First-principles data

Task: estimate the r²SCAN+SOC result for electrons in CaInAlF6 (P312).
Answer: max. power factor/τ (T = 300 K) 12 ×10¹⁰ W/(m K² s), max. power factor/τ (T = 600 K) 27 ×10¹⁰ W/(m K² s) and max. power factor/τ (T = 900 K) 38 ×10¹⁰ W/(m K² s)